Simulation summary

DFT (r2SCAN) predicts that Ge_Hf in a-Hf41Si11N48 (averaged over sites) (remark: not checked against measurements; a learned potential made the glass; some hops end in hardly any well; sites were chosen for an easy hop of the host's atom) has a barrier to jump into a neighbouring Hf vacancy of 0.65 eV.
DFT (r2SCAN) gives Au_Hf in a-Hf41Si11N48 (averaged over sites) (remark: not checked against measurements; a learned potential made the glass; some hops end in hardly any well; sites were chosen for an easy hop of the host's atom) a barrier to jump into a neighbouring Hf vacancy of 0.60 eV.
DFT (r2SCAN) gives In_Hf in a-Hf41Si11N48 (averaged over sites) (remark: not checked against measurements; a learned potential made the glass; other atoms move most in some hops; some hops end in hardly any well; sites were chosen for an easy hop of the host's atom) a barrier to jump into a neighbouring Hf vacancy of 0.44 eV.